When W solute atom at the [11̄0]-axis Σ11 symmetric tilt CSL boundary on the (332) plane of fcc Cu (areal solute density 1/1.20 nm⁻²) is calculated with DFT (r2SCAN) (remark: not checked against measurements), the segregation energy to the free surface, referenced to a substitutional solute in bulk Cu, most favourable site on either fracture surface (negative favours segregation) is -0.06 eV.
We ran hybrid DFT (HSE06) on interstitial Pd in wurtzite CdSe [P63mc] (remark: a lower state may be missing; a further charge may be stable; this method missed its lab check) and found that its maximum stable charge state is 1 e and its lowest stable charge state q is 0.00 e.
We ran r2SCAN on HSE06 geometries on the B_Si–P_Si pair in sinoite (N₂OSi₂) (charge +1, spin 1/2, about C1 symmetry, nucleus: O with 2 Si at 1.61 to 1.65 Å, 2.69 Å from the atom with the most spin) (remark: not fully relaxed; in a test radical the isotropic part was over 25% off the all-electron value) and found that its isotropic ¹⁷O hyperfine constant A_iso is -12.3 MHz and its anisotropic ¹⁷O hyperfine coupling constant b (A∥ = a + 2b) is -4.88 MHz.
We ran TASK on a Si dangling bond (backed by three C) with N in place of the Si near the interface of nitrided SiO2 on the polar faces of 4H-SiC (Si-face 4H-SiC(0001)/nitrided SiO₂ interface 1, 0.7 Å on the 4H-SiC side) (remark: one site in one model; one charge is only metastable; the same calculation in HSE06 missed its lab check) and found that its Fermi level above the 4H-SiC VBM at which charge states +2 and +1 have equal formation energy is -0.46 eV.
We ran rev-vdW-DF2 on GaSe, 4 layers, AbbA CaaC BccB CbbC stacking order (sites labeled bottom to top, uppercase for anions and lowercase for cations) (remark: not checked against measurements; sensitive to the choice of valence shells) and found that its interlayer binding energy Eb per interface is 15.58 meV/Å^2.
When Mn_In in rhombohedral GaInO₄Zn [#160] (ordered approximant, q = +1 defect with 3 unpaired e⁻, 1E20 defects/cc, free-carrier scattering not included) is calculated with HSE06 (partly with r2SCAN force constants) + T-matrix and Boltzmann transport (remark: the same calculation in r2SCAN missed its lab check on dopants that give free carriers; the defect's scattering is probably a little low; leaves out scattering by the defect's spin or reorientation; the change in the bonds probably reaches beyond the atoms calculated; the real, disordered material conducts heat much less well), the mean phonon-defect scattering rate at 0.5 THz (force-constant perturbation only) is 0.0078 ns⁻¹, the mean phonon-defect scattering rate at 1 THz (force-constant perturbation only) is 0.12 ns⁻¹, the mean phonon-defect scattering rate at 1.5 THz (force-constant perturbation only) is 0.71 ns⁻¹, the mean phonon-defect scattering rate at 2 THz (force-constant perturbation only) is 2.3 ns⁻¹, the mean phonon-defect scattering rate at 3 THz (force-constant perturbation only) is 47 ns⁻¹ and the mean phonon-defect scattering rate at 4 THz (force-constant perturbation only) is 40 ns⁻¹.
When a C atom (in C2H6Al; bonded to 3 H and Al; C-Al 1.95 Å) of the adsorbed product of the step O-H* + AlMe3 → O-AlMe2* + CH4 on hydroxylated anatase TiO₂(001) surface (4.7 terminal OH/nm²) (at a coverage of 0.78/nm²) is calculated with r2SCAN ΔSCF on r2SCAN+rVV10 geometries (remark: not checked against measurements; the real surface's full reconstruction is left out; the product may have lower forms), the C 1s core-level shift (CLS) referenced to C coordinated by 3 H and Al in the free AlMe3 molecule is -1.44 eV, the initial-state C 1s CLS (ref.: C bonded to 3 H and Al in gas-phase TMA, AlMe3) is -0.37 eV and the screening (final-state) component of the C 1s XPS shift relative to C bonded to 3 H and Al in free Al(CH3)3 molecules is -1.07 eV.
When an unsupported (010) nanosheet comprising 6 cationic layers of orthorhombic Pca21-HfO₂ (polar axis c, 2×1 cell, bare, doped with 1 Al for Hf and 1 interstitial H per 53 Å² cell, dopants in the outermost cation layer at the face with the higher vacuum level before doping) is calculated with one-shot HSE06 on r2SCAN+rVV10 orbitals and geometries (remark: not checked against measurements), the energy of solution of aluminum from corundum and H₂O, forming monoclinic HfO₂ is -1.003 eV per Al.